Calculated properties

Crystal, Symmetry, Case, Method, Longitudinal modulus used as AMSET input [GPa]
CsCuO2, Cmcm, "temperature: 600, bands: hse06, carriers: holes, doping: 19", strained cells' stresses (r2SCAN+U), 52
tetragonal Cu2CdSiTe4, I-4, "temperature: 600, bands: hse06, carriers: electrons, doping: 19", strained cells' stresses (r2SCAN), 84